{"formula": "RbKSb2S4", "sg": "No. 5", "case": "+0.8% biaxial strain parallel to (001)", "xc": "DFT-HSE06", "longest Rb–neighbour distance in the first coordination sphere [angstrom]": 3.383, "strain perpendicular to the (001) plane [%]": -0.302}